TmCrO4 (I41/amd), element: Cr by PBEsol+U+V (U and V by linear response) (remark: 4f moments left out) -> largest magnetic moment on any atom calculated with PBEsol+U+V 0.85 μ_B
Mg2CdTeSe2 (Cmc21) by perturbation theory (r²SCAN) -> electronic relative permittivity εel provided to AMSET 5.2
Ti2AlC MAX phase (P63/mmc) by phonons alone in r²SCAN, at 300 K -> electron MFP at 300 K (r²SCAN, incl. SOC correction if any) 15.7 nm, electron-phonon resistivity ρe-ph at T = 300 K 11.14 μΩ cm; vs lab value: resistivity 22.6 μΩ cm (298 K, electrical conductivity)
orthorhombic perovskite lanthanum scandate by a thermal average over PBEsol's bands (fitted to HSE06's) -> HSE06 conductivity effective mass of electrons 1.376 m0
Sc6AsS3 (C2/m), spin-orbit: if heavy by r2SCAN meta-GGA -> ρph(300 K) along the best-conducting direction (r2SCAN, SOC-corrected where applicable) 27.92 μΩ cm, ratio of worst-direction to best-direction resistivity in r2SCAN, after any SOC correction 1.77, ρph(77 K) from Ziman's formula (r2SCAN, with any SOC correction) 4.33 μΩ cm, relative increase in electron-phonon resistivity with temperature at 300 K in r²SCAN (spin-orbit correction included, if any) 0.379 % per K, τ_Drude (300 K, r2SCAN, SOC-corrected where applicable) 22.8 fs, plasma energy ħω_p calculated with r2SCAN, including any SOC shift 2.50 eV
alpha-gallium oxide by DD-r²SCANH with spin-orbit coupling -> theoretical band gap 5.8 eV; vs lab value: band gap 5.1 eV (α, corundum)
BaAgIn6 (P4/mmm), (101) surface by r2SCAN meta-GGA -> specific surface energy 0.7 J m⁻²
SrMg2Au4(321) slab (I4/mmm) by r2SCAN meta-GGA -> specific surface energy 0.9 J m⁻²
GaMoO4 (I41md) by derived from displacements and Berry phases for the dielectric response (r²SCAN+U) -> average frequency ω_avg of the polar lattice vibrations 237 cm⁻¹
La3SbSe2 (Immm) by r2SCAN meta-GGA -> net magnetization 0.0 μB/atom
Cu2O (Pn-3m) by HSE06, of the electrons alone, at long wavelengths -> optical birefringence 0.000, real part of the refractive index 2.500; vs lab value: refractive index 2.849 (cuprite, 298 K, red light)
TlLaS2 (R-3m) by QSGW with the vertex -> vertex-corrected QSGW band gap 2.92 eV, minimum direct band gap from QSGW with vertex corrections 3.53 eV
α-PbO2-type magnesium hydride(111) slab by r²SCAN+rVV10 -> specific surface energy 0.7 J m⁻²
PdMoO4 (P-1) by r²SCAN+U -> theoretical band gap 0.6 eV
Ag2HgSnTe2S2 (C2) by HSE06 hybrid DFT -> theoretical band gap 0.8 eV
HgGaSbTe(010) slab (Pmn21) by r²SCAN+rVV10 -> specific surface energy 0.3 J m⁻²